crystal & space group & system & functional & remark & density of states within about 0.4 eV of the Fermi level [states/eV per atom] \\
\hline
Sn$_{2}$Ge$_{3}$ & Cm, monoclinic & In-for-Sn substitution (next to 1 Ge and 3 Sn), 12.5% In substitution & DFT (LDA) & - & 0.139 \\
Ba$_{4}$Bi$_{3}$ & I-43d, cubic & Sb-for-Bi substitution, 1/12 substitution & DFT (PBEsol) & doubtful & 0.610 \\